Calculated properties

Within r²SCAN+U, molybdic anhydride [P6₃cm, no. 185] is found to have a D_calc of 3.91 g/cm^3 and an E_hull (compound itself excluded from the hull) of 9 meV atom⁻¹. Measurements on MoO3 (Pnma) find a density of 4.7 g/cm³ (given as relative density).

Within Boltzmann equation in r²SCAN, CuO₂Tm [R-3m, no. 166] (temperature: 300) is found to have an average frequency-normalised phonon linewidth at 300 K (Boltzmann transport, r2SCAN) of 1.44 % and a proportion of κ_L due to wave-like phonon tunnelling at 300 K (Boltzmann equation, r2SCAN) of 0.48 %.